First-principles data

| Formula | Symmetry | System | Functional | Remark | top zone-centre optical mode [cm⁻¹] |
|---|---|---|---|---|---|
| RbRhS$_2$ | R3m | - | PET-OMAD-S (machine-learned potential) | without LO-TO splitting | 324 |
| Ag$_2$InGaTe$_4$ | I$\bar{4}$2m | - | DFT-PBEsol | without LO-TO splitting | 206 |
| Ni$_{13}$CoIr$_2$ | P4/mmm | - | MACE-MPA-0 (machine-learned potential) | without LO-TO splitting | 279 |
| 4H-GeC | P6$_3$mc | - | r²SCAN+D3(BJ)-ATM | without LO-TO splitting | 791 |
| Pt$_3$Ni$_3$Zn$_2$ | Pmmm | - | SevenNet-0 (machine-learned potential) | without LO-TO splitting | 221 |
| K$_2$Ru$_4$As$_3$P | Amm2 | - | DFT-PBEsol | without LO-TO splitting | 388 |
| Lu3NbO7 | Pnma | - | DFT-r2SCAN | without LO-TO splitting | 916 |
| C$_7$H$_4$NiO$_2$S$_7$ | C2/c | at p = 1 GPa | rVV10 | without LO-TO splitting | 3047 |
| NaLaSi$_2$O$_6$ | P4/mmm | - | SevenNet-l3i5 (machine-learned potential) | without LO-TO splitting | 893 |
| NaMg$_4$PAs$_2$ | P4/mmm | - | MACE-MPA-0 (machine-learned potential) | without LO-TO splitting | 291 |
| Ta$_5$Cr$_2$ | C2/m | - | MACE-MPA-0 (machine-learned potential) | without LO-TO splitting | 240 |
| Ir$_2$Pt$_2$Ni$_3$Al$_7$ | P4/mmm | - | DFT-PBEsol | without LO-TO splitting | 413 |
| La4VP2Se | P2/m | - | MACE-MPA-0 (machine-learned potential) | not the ground state; without LO-TO splitting | 232 |
| La$_5$Se$_4$S | I4/mmm | - | PET-OMAD-S (machine-learned potential) | without LO-TO splitting | 245 |
| TaMoC$_2$ | P$\bar{6}$m2 | - | MACE-MPA-0 (machine-learned potential) | without LO-TO splitting | 587 |
| CrIrGa | P3m1 | - | MACE-MPA-0 (machine-learned potential) | without LO-TO splitting | 219 |